According to CCSD(T)//ωB97X-D3(BJ), the gas-phase dissociative ionization e⁻ + AsHMe → AsH + CH3⁺ + 2 e⁻ (remark: not checked against measurements) has a thermochemical onset at 0 K of 12.24 eV.
According to PBE0-D3(BJ)//ωB97X-D3(BJ), the gas-phase dissociative electron attachment e⁻ + ReOF3 → ReF3⁻ + O (remark: not checked against measurements) has a thermochemical onset at 0 K of 4.31 eV.
According to PBE0-D3(BJ)//ωB97X-D3(BJ), the gas-phase dissociative electron attachment e⁻ + AgCl → Ag + Cl⁻ (remark: not checked against measurements) has a thermochemical onset at 0 K of -0.42 eV.
According to PBE0-D3(BJ)//ωB97X-D3(BJ), the gas-phase DEA reaction NiOI + e⁻ → NiO⁻ + I (remark: not checked against measurements; a ground state's spin is unsure) has a thermochemical onset at 0 K of 1.03 eV.
According to B2GP-PLYP-D3(BJ)//ωB97X-D3(BJ), the gas-phase dissociative electron attachment e⁻ + GaMe2(NC4H8) → GaMe(NC4H8) + CH3⁻ (ligand: pyrrolidino) (remark: not checked against measurements) has a thermochemical onset at 0 K of 3.28 eV.
At the PBE0-D3(BJ)//ωB97X-D3(BJ) level, the gas-phase EI fragmentation pathway AsFBr + e⁻ → AsF + Br⁺ + 2e⁻ (remark: not checked against measurements) shows a thermochemical onset at 0 K of 14.56 eV.
At the r2SCAN-D4//ωB97X-D3(BJ) level, the gas-phase ion-pair formation e⁻ + AlH(SMe) → AlH⁺ + SMe⁻ + e⁻ (remark: not checked against measurements) shows a thermochemical onset at 0 K of 8.97 eV.
According to B2GP-PLYP-D3(BJ)//ωB97X-D3(BJ), ion-pair production in the gas phase (e + BCl3 → BCl2⁺ + Cl⁻ + e) (remark: not checked against measurements) has a thermochemical onset at 0 K of 8.80 eV.